Calculated properties

C replacing O, plus added H, near the interface of an amorphous SiO₂ layer on amorphous InGaZnO₄, distance from interface 1 into the amorphous SiO₂: 1.2 Å by HSE06 hybrid DFT (remark: one site in one model; the passivant doesn't stay bonded at the defect) -> net spin moment of the cell at charge +5 0.00 Bohr magnetons
one B atom on free-standing monolayer h-BN with a four-atom hole (one N and its three neighbours), at its landing spot on the sheet by HSE06-D3(BJ) on r2SCAN+rVV10 geometries (remark: bonds of the sheet break open) -> total spin magnetic moment 3 Bohr magnetons, calculated Γ-point band gap (68-atom sheet supercell) 1.54 eV